Simulation summary

A neutral thorium vacancy in ThSiO$_4$ (space group I4$_1$/amd, No. 141) (36-atom supercell) was studied in DFT (r2SCAN), where its average displacement of first-nearest-neighbor atoms away from the defect site equals 0.098 Å and its largest displacement magnitude among host-lattice atoms equals 0.121 Å.
Within DFT (PBE), a neutral silicon vacancy (site 2 of 3) in Ge$_3$Si$_3$N$_8$ (space group Pm, No. 6) (42-atom supercell) is found to have an average displacement of first-nearest-neighbor atoms away from the defect site of 0.100 Å and a largest displacement magnitude among host-lattice atoms of 0.261 Å.